First-principles data

We ran TM on a neutral missing Cd atom (site 1 of 3) in Cd6SSe2Te3 (space group #115) (24-atom cell, from the pure elements) (remark: doubtful: it includes the strain energy of another functional's geometry) and found that its defect formation energy is 2.12 eV.